Crystal & Space group & Method & Calculated TB-mBJ bandgap [eV] \\
\hline
stannite-type SnHgCu2Te4 & - & mBJ & 0.07 \\
monoclinic Cd16Hg8Mg8OSe31 & Cm & mBJ & 1.74 \\
triclinic cadmium pyrophosphate & P-1 & mBJ & 5.60 \\
tetragonal Cd15Hg8Mg8PbSe32 & P-4 & mBJ & 1.30 \\